V2W2CN3 (space group No. 25), +2% (001) biaxial strain, out-of-plane dimension fixed / PW91 / calculated band gap 0.00 eV
PrRu2Si2 (space group I4/mmm) / PBE+SOC / density of states within about 0.2 eV of the Fermi level 1.206 states/eV per atom / largest spin moment on one atom 1.949 μB [experiment: ordered moment = 2.76 μB (for Pr, 0 K, Mössbauer)]
LaAgO2 (space group No. 166) / HSE06@PBE / calculated band gap 4.26 eV
PtS2 (space group No. 186) / DFT (LDA) / formation energy -0.53 eV/atom [experiment: PtS2 (P-3m1): formation enthalpy = -109.16 kJ/mol, or -0.37714 eV/atom (298 K)]